Computed values

Within PBE, Li6MnSb3 (space group #119) is found to have a net magnetic moment of 0.40 μB/atom.
Mn4NCl5 (space group I-4) was studied in r2SCAN+U, where its density equals 2.65 g/cm³ and its energy above competing phases equals 120 meV/atom.